DFT results

hexagonal intermetallic ZrRuGa [P-62m] by r2SCAN -> 4d orbital population per Zr atom (occupied states) 3.0, occupied Zr 4d band center relative to the Fermi level -2.26 eV, 4d orbital population per Ru atom (occupied states) 7.3, occupied Ru 4d band center relative to the Fermi level -2.33 eV, 4s orbital population per Ga atom (occupied states) 1.1, occupied Ga 4s band center relative to the Fermi level -7.08 eV